Mn<sub>2</sub>SnF<sub>6</sub> (P-31m), (11-20) face, 8.3 Å film by GGA-PBEsol -> maximum local spin moment 4.301 μB
double perovskite Sr<sub>2</sub>CuOsO<sub>6</sub>, (100) face, 5.3 Å film by HISS -> maximum local spin moment 0.483 μB
TiVO<sub>4</sub> (Imm2), (010) face, 5.6 Å film by GGA-PBEsol -> maximum local spin moment 0.712 μB
YInZnS<sub>3</sub> (Cmcm), Y<sub>Zn</sub>[0] defect, 36-atom cell by GGA-PBEsol -> maximum local spin moment 0.111 μB
Gd2TaNbO8 (P2) by GGA-PBEsol -> maximum local spin moment 6.784 μB, alloy formation enthalpy from the P2/c parent compounds GdTaO<sub>4</sub> and GdNbO<sub>4</sub> 0.140 meV atom⁻¹
SrRuNiO6 (P312) by HSE -> maximum local spin moment 1.280 μB
VAu<sub>6</sub>Cu (Pmmm) by r²SCAN -> maximum local spin moment 2.795 μB
MoTlOI4 (C2), sheet, 3 layers by rVV10 (remark: not the ground state) -> maximum local spin moment 0.477 μB